Simulation summary

Q: What does r2SCAN give for H$_\text{i}^{0}$ in Ag2 Ca1 F8 Ir1 (P2/m, No. 10) (cell size N$_{atoms}$ = 36)?
A: The density of states within about 0.4 eV of the Fermi energy is 0.290 states/eV per atom, the M$_{tot}$ per cell is 2.189 μB and the largest local spin magnetic moment μ$_{spin}$ is 0.632 μB.

Task: estimate the HSE06 result for Co2 Fe1 Pd4 Pt2 (C2/m, No. 12).
Answer: density of states within about 0.4 eV of the Fermi energy 0.367 states/eV per atom, electron spin polarization in an energy window around E$_F$ -42.25 % and largest local spin magnetic moment μ$_{spin}$ 3.659 μB

Q: What does r2SCAN give for Sn$_\text{Bi}^{0}$ in Ag2 Au2 Bi1 Sn1 (I4mm, No. 107) (cell size N$_{atoms}$ = 30)?
A: The density of states within about 0.4 eV of the Fermi energy is 0.326 states/eV per atom.

Q: What does r²SCAN+SOC give for Al$_\text{Ga}$ (11-fold site) in Co1 Ga2 (P2$_1$/m, No. 11) (1 out of 24)?
A: The density of states within about 0.4 eV of the Fermi energy is 0.372 states/eV per atom.

Task: estimate the r2SCAN result for Pd$_\text{Ru}$ (site 1 of 3) in Fe1 Ru5 Sc6 (C2/m, No. 12) (1 out of 10).
Answer: density of states within about 0.4 eV of the Fermi energy 0.566 states/eV per atom, electron spin polarization in an energy window around E$_F$ -15.83 % and largest local spin magnetic moment μ$_{spin}$ 2.816 μB

Task: estimate the GFN1-xTB (tight binding) result for C2 Ge1 Si3 (P$\bar{4}$m2, No. 115).
Answer: density of states within about 0.4 eV of the Fermi energy 0.097 states/eV per atom

Q: What does LDA give for Ag1 O3 Ru1 (Pmmm, No. 47)?
A: The density of states within about 0.4 eV of the Fermi energy is 0.622 states/eV per atom.

Q: What does optB88-vdW give for C6 Ti5 Zr1 (C2/m, No. 12)?
A: The density of states within about 0.4 eV of the Fermi energy is 0.164 states/eV per atom.